First-principles data

* Cu2SnS3 (#44), +1% biaxial strain parallel to (001): DFT-PBEsol frequency of the lowest Γ-point optical mode (negative values denote imaginary frequencies) 64.84 cm-1
* IrPTe (#198): DFT-r2SCAN frequency of the lowest Γ-point optical mode (negative values denote imaginary frequencies) 111.3 cm-1, mean κ_lat (T = 300 K) 36.11 W/(m K), direction-averaged lattice contribution to the thermal conductivity at 300 K with every element isotopically pure 38.72 W/(m K)